{"formula": "Ba6NiCu", "sg": "P-31c", "xc": "DFT-r2SCAN", "Ni magnetic moment [μB]": 0.17}
{"formula": "FeCaPoO6", "sg": "#163", "xc": "r2SCAN+U", "Fe magnetic moment [μB]": 3.35}
{"formula": "KCo(HCO2)3", "sg": "C2/c", "xc": "r2SCAN+U", "Co magnetic moment [μB]": 2.65}
{"formula": "MgCr2Se4 (magnesium chromium selenide)", "sg": "#227", "xc": "DFT-r2SCAN", "Cr magnetic moment [μB]": 2.95, "Se magnetic moment [μB]": -0.10}
{"formula": "ScNi3", "sg": "Pm-3m", "xc": "DFT-r2SCAN", "Sc magnetic moment [μB]": -0.09, "Ni magnetic moment [μB]": 0.30}
{"formula": "CuUPN", "sg": "#129", "xc": "DFT-r2SCAN", "U magnetic moment [μB]": 1.06, "Cu magnetic moment [μB]": -0.05, "P magnetic moment [μB]": -0.09, "N magnetic moment [μB]": -0.13}
{"formula": "C6H20CuMnO16", "sg": "#2", "xc": "r2SCAN+U+rVV10", "Cu magnetic moment [μB]": -0.71, "Mn magnetic moment [μB]": 4.28}
{"formula": "Ba5Au", "sg": "Cm", "xc": "DFT-r2SCAN", "Au magnetic moment [μB]": 0.08}
{"formula": "TiCo2Ni intermetallic", "sg": "#123", "xc": "DFT-r2SCAN", "Ti magnetic moment [μB]": -0.51, "Co magnetic moment [μB]": 1.36}
{"formula": "Cs3Tl2PuO6 (cesium thallium plutonium oxide)", "sg": "#12", "xc": "DFT-r2SCAN", "Pu magnetic moment [μB]": 1.15}
{"formula": "Tl3MnCr3Se8 (thallium manganese chromium selenide)", "sg": "#166", "xc": "DFT-r2SCAN", "Mn magnetic moment [μB]": 3.59, "Cr magnetic moment [μB]": 2.95}
{"formula": "Ag3Mg4F12 (silver magnesium fluoride)", "sg": "#204", "xc": "DFT-r2SCAN", "Ag magnetic moment [μB]": 0.23}